First-principles data

Mg₂In₂O₃Te₂ (space group P3̄m1, No. 164); rev-vdW-DF2 (remark: doubtful); D(E) averaged from about 0.2 eV below to about 0.2 eV above EF 0.356 states/eV per atom
ZnTe (zinc telluride) (space group P6₃/mmc, No. 194); r²SCAN+D3(BJ); D(E) averaged from about 0.2 eV below to about 0.2 eV above EF 0.267 states/eV per atom; ⟨vF⟩ 4.963 10⁵ m/s
SnMoS₂Se₂ (space group Pm, No. 6); rVV10; D(E) averaged from about 0.2 eV below to about 0.2 eV above EF 0.333 states/eV per atom; G_VRH 20.25 GPa; Young's modulus E in the Hill approximation 50.94 GPa; Poisson's ratio (Hill) 0.258
Sr₄PdAu₃ (space group Pmm2, No. 25), +0.75% uniaxial strain along [001]; TM (remark: doubtful); D(E) averaged from about 0.2 eV below to about 0.2 eV above EF 0.499 states/eV per atom
PtAu₂AgIn₂ (space group R3m, No. 160); HSE06 hybrid DFT; D(E) averaged from about 0.2 eV below to about 0.2 eV above EF 0.333 states/eV per atom
La₄Au₃Pb (space group Pmm2, No. 25); DFT (PBEsol); D(E) averaged from about 0.2 eV below to about 0.2 eV above EF 0.970 states/eV per atom; G_VRH 14.77 GPa; Young's modulus E in the Hill approximation 41.27 GPa; Poisson's ratio (Hill) 0.397; longitudinal acoustic velocity (polycrystalline average) 2.941 km s⁻¹; polycrystalline transverse sound velocity 1.215 km s⁻¹
La2AgGa (space group Fm-3m), on the lattice of La2AgSi; DFT (PBEsol); D(E) averaged from about 0.2 eV below to about 0.2 eV above EF 1.096 states/eV per atom; ⟨vF⟩ 3.019 10⁵ m/s; G_VRH 14.75 GPa; Young's modulus E in the Hill approximation 41.10 GPa; elastic tensor component C11 70.75 GPa; elastic tensor component C12 60.93 GPa
Mo₄CrMn₃ (space group P4/mmm, No. 123); DFT (PBEsol) (remark: doubtful); D(E) averaged from about 0.2 eV below to about 0.2 eV above EF 1.217 states/eV per atom; spin polarization near EF 4.28 %; largest local spin magnetic moment μ_spin 0.822 μB
Sb₂GaP₂As (space group I4mm, No. 107); WC; D(E) averaged from about 0.2 eV below to about 0.2 eV above EF 0.264 states/eV per atom
SrCa₃Ir₂Ag₂N₂ (space group Fmmm, No. 69); DFT (PBEsol); D(E) averaged from about 0.2 eV below to about 0.2 eV above EF 0.412 states/eV per atom; G_VRH 44.10 GPa; Young's modulus E in the Hill approximation 112.7 GPa; Poisson's ratio (Hill) 0.278; longitudinal acoustic velocity (polycrystalline average) 4.484 km s⁻¹; polycrystalline transverse sound velocity 2.487 km s⁻¹
Y3IrAl3SnGe (space group P-6); HSE06 hybrid DFT; D(E) averaged from about 0.2 eV below to about 0.2 eV above EF 0.204 states/eV per atom
SrVF₆ (space group Fm3̄m, No. 225); DFT (PBEsol); D(E) averaged from about 0.2 eV below to about 0.2 eV above EF 0.986 states/eV per atom; spin polarization near EF 100 %; largest local spin magnetic moment μ_spin 0.769 μB